Simulation summary

Compound & Symmetry & System & Functional & Remark & Result \\
\hline
hexagonal Mo₃ReS₈ & P6̄m2 & (0001)-plane biaxial strain: -2.4% & PBE+D3(BJ) & - & average DOS within approximately ±0.4 eV of the Fermi level 0.219 states/eV per atom; energy difference ΔE with respect to the unstrained lattice 13.91 meV/atom; average in-plane stress (σxx + σyy)/2 (tensile > 0) -5.783 GPa \\
tetragonal Ba₃Hf₂O₉Ta & P4/mmm & - & r²SCAN & - & average DOS within approximately ±0.4 eV of the Fermi level 0.147 states/eV per atom \\
tetragonal CoGa₃ & P4₂/mnm & - & DFT-LDA & - & average DOS within approximately ±0.4 eV of the Fermi level 0.364 states/eV per atom \\
TiMo2NbO8 & Immm & on the lattice of TiV2NbO8 & r²SCAN & - & average DOS within approximately ±0.4 eV of the Fermi level 0.414 states/eV per atom \\
tetragonal Co₆Fe₆NiPt & P4mm & (100) plane strained biaxially by +1%, remaining dimensions unchanged & r²SCAN & - & average DOS within approximately ±0.4 eV of the Fermi level 0.545 states/eV per atom; spin polarization around the Fermi energy -51.03 %; largest local spin magnetic moment μ_spin 3.149 Bohr magnetons \\
tetragonal NbO₈Zr₃ & I4/mmm & pressure: 3 GPa & r²SCAN & - & average DOS within approximately ±0.4 eV of the Fermi level 0.336 states/eV per atom \\
trigonal Mo₂N₄TaW & P3m1 & uniaxially strained by +1% along [0001] & vdW-DF-C09 & - & average DOS within approximately ±0.4 eV of the Fermi level 0.416 states/eV per atom \\
hexagonal ReS₈Ti₃ & P6̄m2 & lattice parameters set to Mo₃ReS₈ values & optB86b-vdW & doubtful & average DOS within approximately ±0.4 eV of the Fermi level 0.430 states/eV per atom \\